{"formula": "Nb1 S4 W1", "sg": "Cm", "case": "+1% equibiaxial strain in (100)", "xc": "r2SCAN+D3(BJ)", "lattice parameter along the a axis [angstrom]": 12.18, "lattice parameter b [angstrom]": 3.286, "c [angstrom]": 5.711, "crystal density [g cm⁻³]": 5.958, "mean distance to the closest neighbouring atom [angstrom]": 2.423, "shortest S nearest-neighbour distance [angstrom]": 2.410}
{"formula": "K5AgTe3", "sg": "P-62m", "case": "at 1 GPa", "xc": "DFT (PBEsol)", "cell volume per atom [Å3/atom]": 38.6}
{"formula": "Ge1 Si1 Ta1 Zr1", "sg": "Pmm2", "xc": "DFT (PBEsol)", "cell volume per atom [Å3/atom]": 16.9}
{"formula": "Ge1 N2 O1 Si1", "sg": "P21", "case": "+1.5% (100) biaxial strain, out-of-plane dimension fixed", "xc": "GW (G₀W₀@PBEsol)", "theoretical minimum direct band gap [eV]": 5.427}
{"formula": "La2 Li2 O10 Ti3", "sg": "I4/mmm", "case": "P = 12 GPa", "xc": "DFT (PBEsol)", "cell volume per atom [Å3/atom]": 10.3}
{"formula": "Ta3WTiC5", "sg": "Imm2", "xc": "PET-MAD-S 1.6 (machine-learned potential)", "remark": "without LO-TO splitting", "highest phonon wavenumber at q = 0 (without LO–TO splitting) [cm⁻¹]": 621}
{"formula": "Pb4Te3Se", "sg": "Pm-3m", "case": "-1% uniaxial strain along [110]", "xc": "GFN1-xTB (tight binding)", "total energy per atom referenced to zero strain [meV per atom]": 0.455, "uniaxial stress σ (positive in tension) [GPa]": -0.540}
{"formula": "Co3PtNi4Si4", "sg": "Pm", "xc": "DFT (PBE)", "lattice parameter along the a axis [angstrom]": 5.052, "lattice parameter b [angstrom]": 3.731, "c [angstrom]": 7.262, "crystal density [g cm⁻³]": 8.724, "mean distance to the closest neighbouring atom [angstrom]": 2.319, "lattice parameter β (conventional cell) [°]": 90.89}
{"formula": "Mg2Zn3S4Se", "sg": "R3m", "case": "+1.5% uniaxial strain along [11-20]", "xc": "DFT (PBE)", "reciprocal of the direction-averaged inverse hole effective mass [m0]": 0.625, "total energy per atom referenced to zero strain [meV per atom]": 0.986, "uniaxial stress σ (positive in tension) [GPa]": 1.009}
{"formula": "ordered Cd0.2Mg0.8Se", "sg": "I-4m2", "xc": "mBJ", "theoretical minimum direct band gap [eV]": 3.182}
{"formula": "Mn2P2S3Te3", "case": "sheet, +2% biaxial strain in its plane", "xc": "PW91", "N(E) within ~0.2 eV of EF [states/eV per atom]": 0.356, "degree of spin polarisation around EF [%]": 53.56, "largest on-site spin moment [μ_B]": 4.087}
{"formula": "MgCdZnO3", "sg": "P3m1", "case": "-0.5% biaxial strain in the (0001) plane", "xc": "DFT (PBEsol)", "lattice strain Δd/d0 of the (0001) planes [%]": 0.538}
{"formula": "Ta2W3CN4", "sg": "Amm2", "case": "+0.5% uniaxial strain along [001]", "xc": "DFT (PBEsol)", "lattice parameter along the a axis [angstrom]": 2.849, "lattice parameter b [angstrom]": 2.890, "c [angstrom]": 25.18, "crystal density [g cm⁻³]": 15.72, "mean distance to the closest neighbouring atom [angstrom]": 2.193, "shortest C nearest-neighbour distance [angstrom]": 2.194}
{"formula": "B1 N1 O2", "sg": "Pmm2", "xc": "PBE+D3", "remark": "doubtful: it includes the strain energy of another functional's geometry", "enthalpy of formation [eV atom⁻¹]": -0.68}
{"formula": "Hg2SeTe", "sg": "P3m1", "xc": "MACE-MPA-0 (machine-learned potential)", "wavenumber of the lowest-lying optical phonon at the Brillouin zone centre (negative if imaginary) [cm⁻¹]": 25.04}
{"formula": "ordered W0.5Mo0.5Si2", "sg": "Cmme", "xc": "DFT (PBE)", "N(E) within ~0.4 eV of EF [states/eV per atom]": 0.128}